{"compound": "V_O defect in amorphous In-Ga-Zn oxide, In/Ga/Zn = 5/1/3", "system": "22 sampled electron trap sites, EF at the CBM", "method": "DFT-r2SCAN", "remark": "a learned potential made the glass; not checked against measurements", "fraction of sites with thermodynamically stable charge state +2 [%]": 100}